Task: estimate the r2SCAN result for amorphous Fe50Co36B14 (remark: a learned potential made the glass).
Answer: harmonic heat capacity at 100 K 0.233 J/(g K), harmonic heat capacity at 150 K 0.326 J/(g K), harmonic heat capacity at 200 K 0.380 J/(g K), harmonic heat capacity at 250 K 0.412 J/(g K), harmonic heat capacity at 300 K 0.433 J/(g K) and harmonic heat capacity at 400 K 0.456 J/(g K)

Task: estimate the r2SCAN+rVV10 result for amorphous 83.7HfO2·16.3Al2O3 (remark: a learned potential made the glass).
Answer: harmonic heat capacity at 500 K 0.378 J/(g K) and harmonic heat capacity at 600 K 0.393 J/(g K)